DFT results

Q: What does r2SCAN give for F at the Σ5 symmetric tilt GB in bcc W with boundary plane (310) and tilt axis [001] (solute concentration per unit boundary area: 1.26 nm⁻²) (remark: this method missed its lab check)?
A: The strongest-binding-site segregation energy, relative to the most stable site in bulk W (negative if bound) is -2.91 eV.